DFT results

Formula & Method & Remark & Result \\
\hline
amorphous Si76B12Zn12 oxide & r²SCAN+rVV10 & a learned potential made the glass & density (d) 2.385 g/cm^3; modulus of elasticity in tension 53.1 GPa; average cation CN 3.85; average bond length d_avg 1.632 angstrom; formation energy -2.79 eV per atom \\
amorphous 64.2Al₂O₃–19.3Ta₂O₅–16.5SiO₂ (mol%) & a learned potential & - & mass per unit volume 4.121 g/cm^3; atomic number density ρ_0 78.16 atoms/nm³; average cation coordination 4.626 \\
amorphous 81.8La₂O₃-18.2TiO₂ (mol%) & r²SCAN+rVV10 & a learned potential made the glass & density (d) 5.938 g/cm^3; modulus of elasticity in tension 72.9 GPa; average cation CN 6.23; average bond length d_avg 2.415 angstrom; formation energy -3.64 eV per atom \\
a-Sb₂₅Si₁₃Ge₁₁Te₅₁ & r²SCAN+rVV10 & a learned potential made the glass & density (d) 5.288 g/cm^3; modulus of elasticity in tension 22.7 GPa; mean coordination 2.77; average bond length d_avg 2.716 angstrom; formation energy 0.0426 eV per atom \\
amorphous 81ZrO₂-14HfO₂-5SiO₂ (mol%) & r²SCAN+rVV10 & a learned potential made the glass & density (d) 6.062 g/cm^3; modulus of elasticity in tension 148 GPa; average cation CN 6.61; average bond length d_avg 2.122 angstrom; formation energy -3.64 eV per atom \\
amorphous Hf88Ti12 oxide & r²SCAN+rVV10 & a learned potential made the glass & density (d) 8.941 g/cm^3; modulus of elasticity in tension 153 GPa; average cation CN 6.37; average bond length d_avg 2.092 angstrom; formation energy -3.69 eV per atom \\
amorphous Si51Ca31P18 oxide & r²SCAN+rVV10 & a learned potential made the glass & density (d) 2.586 g/cm^3; modulus of elasticity in tension 57.3 GPa; average cation CN 4.66; average bond length d_avg 1.913 angstrom; formation energy -3.00 eV per atom \\
a-Sb₂₁Se₅₄Te₂₅ & r²SCAN+rVV10 & a learned potential made the glass & density (d) 5.206 g/cm^3; modulus of elasticity in tension 18.9 GPa; average bond length d_avg 2.638 angstrom; formation energy -0.0415 eV per atom \\
amorphous Sb40Se39S21 & r²SCAN+rVV10 & a learned potential made the glass & density (d) 4.829 g/cm^3; modulus of elasticity in tension 18.0 GPa; mean coordination 2.51; average bond length d_avg 2.593 angstrom; formation energy -0.202 eV per atom \\
amorphous Ge30As6Te64 & r²SCAN+rVV10 & a learned potential made the glass & density (d) 5.338 g/cm^3; modulus of elasticity in tension 20.5 GPa; mean coordination 2.70; average bond length d_avg 2.660 angstrom; formation energy 0.0627 eV per atom \\
a-SiO₀.₂₁₁N₁.₁₉₃ & r²SCAN+rVV10 & a learned potential made the glass & density (d) 2.996 g/cm^3; modulus of elasticity in tension 234 GPa; average cation CN 4.03; average bond length d_avg 1.730 angstrom; formation energy -1.29 eV per atom \\
amorphous Ti37Al36Hf27 oxide & r²SCAN+rVV10 & a learned potential made the glass & density (d) 5.440 g/cm^3; modulus of elasticity in tension 145 GPa; average cation CN 5.52; average bond length d_avg 1.959 angstrom; formation energy -3.39 eV per atom \\
a-Fe₈₀B₁₃Hf₇ & r2SCAN meta-GGA & a learned potential made the glass & density (d) 8.307 g/cm^3; mean coordination 12.3; average bond length d_avg 2.555 angstrom; formation energy 0.0325 eV per atom \\
a-Ge₃₃Te₄₅Se₂₂ & r²SCAN+rVV10 & a learned potential made the glass & density (d) 5.100 g/cm^3; modulus of elasticity in tension 21.8 GPa; mean coordination 2.69; average bond length d_avg 2.570 angstrom; formation energy -0.0272 eV per atom \\
a-As₂₄Se₄₀S₃₆ & r²SCAN+rVV10 & a learned potential made the glass & density (d) 3.528 g/cm^3; modulus of elasticity in tension 11.5 GPa; mean coordination 2.24; average bond length d_avg 2.308 angstrom; formation energy 0.0148 eV per atom \\
a-Fe₆₁B₂₉Co₁₀ & r2SCAN meta-GGA & a learned potential made the glass & density (d) 7.311 g/cm^3; mean coordination 11.9; average bond length d_avg 2.406 angstrom; formation energy -0.0288 eV per atom \\
a-Ge₂₀Te₆₈Se₁₂ & r²SCAN+rVV10 & a learned potential made the glass & density (d) 5.302 g/cm^3; modulus of elasticity in tension 19.2 GPa; mean coordination 2.50; average bond length d_avg 2.657 angstrom; formation energy 0.0348 eV per atom \\
amorphous La64Hf36 oxide & r²SCAN+rVV10 & a learned potential made the glass & density (d) 7.231 g/cm^3; modulus of elasticity in tension 94.3 GPa; average cation CN 6.45; average bond length d_avg 2.341 angstrom; formation energy -3.74 eV per atom \\
amorphous 80SnO₂-14GeO₂-6ZnO (mol%) & r²SCAN+rVV10 & a learned potential made the glass & density (d) 6.143 g/cm^3; modulus of elasticity in tension 116 GPa; average cation CN 5.68; average bond length d_avg 2.039 angstrom; formation energy -1.72 eV per atom \\
a-Hf₀.₈₂Sc₀.₁₈O₁.₂₉₆N₀.₄₀₉ & r²SCAN+rVV10 & a learned potential made the glass & density (d) 8.857 g/cm^3; modulus of elasticity in tension 155 GPa; average cation CN 6.00; average bond length d_avg 2.121 angstrom; formation energy -3.22 eV per atom \\
a-Si₀.₇₉Mg₀.₂₁O₁.₃₉₂N₀.₂₆₅ & r²SCAN+rVV10 & a learned potential made the glass & density (d) 2.578 g/cm^3; modulus of elasticity in tension 98.1 GPa; average cation CN 4.12; average bond length d_avg 1.739 angstrom; formation energy -2.61 eV per atom \\
amorphous Fe75B20Ni5 & r2SCAN meta-GGA & a learned potential made the glass & density (d) 7.405 g/cm^3; mean coordination 12.1; average bond length d_avg 2.467 angstrom; formation energy 0.0214 eV per atom \\
amorphous 68.2HfO₂–17.6Ta₂O₅–14.1SiO₂ (mol%) & r²SCAN+rVV10 & a learned potential made the glass & density (d) 7.922 g/cm^3; modulus of elasticity in tension 117 GPa; average cation CN 5.83; average bond length d_avg 2.024 angstrom; formation energy -3.39 eV per atom \\
amorphous As5Te90Se5 & r²SCAN+rVV10 & a learned potential made the glass & density (d) 5.625 g/cm^3; modulus of elasticity in tension 18.0 GPa; average bond length d_avg 2.813 angstrom; formation energy 0.121 eV per atom \\
amorphous W61Co24B15 & r2SCAN meta-GGA & a learned potential made the glass & density (d) 15.95 g/cm^3; mean coordination 12.3; average bond length d_avg 2.674 angstrom; formation energy 0.210 eV per atom \\
a-Si₀.₆₉Ca₀.₃₁O₀.₉₉₁N₀.₄₆₆ & r²SCAN+rVV10 & a learned potential made the glass & density (d) 2.824 g/cm^3; modulus of elasticity in tension 107 GPa; average cation CN 4.67; average bond length d_avg 1.986 angstrom; formation energy -2.48 eV per atom \\
amorphous 75ZrO₂–25BaO (mol%) & r²SCAN+rVV10 & a learned potential made the glass & density (d) 5.400 g/cm^3; modulus of elasticity in tension 96.8 GPa; average cation CN 6.63; average bond length d_avg 2.321 angstrom; formation energy -3.59 eV per atom \\
amorphous 73.4SiO₂–18.3Na₂O–8.3CaO (mol%) & r²SCAN+rVV10 & a learned potential made the glass & density (d) 2.384 g/cm^3; modulus of elasticity in tension 53.8 GPa; average cation CN 4.38; average bond length d_avg 1.957 angstrom; formation energy -2.85 eV per atom \\
a-Mg₀.₃₉Si₀.₃₉Ta₀.₂₂O₁.₁₈₈N₀.₃₅₅ & a learned potential & - & mass per unit volume 4.305 g/cm^3; atomic number density ρ_0 78.28 atoms/nm³; average cation coordination 4.631 \\
amorphous Si65Zr25Ca10 oxynitride with 44% N & r²SCAN+rVV10 & a learned potential made the glass & density (d) 3.535 g/cm^3; modulus of elasticity in tension 130 GPa; average cation CN 4.72; average bond length d_avg 1.941 angstrom; formation energy -2.28 eV per atom \\
amorphous 49.3La₂O₃–50.7HfO₂ (mol%) & r²SCAN+rVV10 & a learned potential made the glass & density (d) 7.231 g/cm^3; modulus of elasticity in tension 102 GPa; average cation CN 6.56; average bond length d_avg 2.360 angstrom; formation energy -3.74 eV per atom \\
a-Sb₃₀Te₇₀ & r²SCAN+rVV10 & a learned potential made the glass & density (d) 5.888 g/cm^3; modulus of elasticity in tension 20.9 GPa; mean coordination 2.61; formation energy 0.0226 eV per atom \\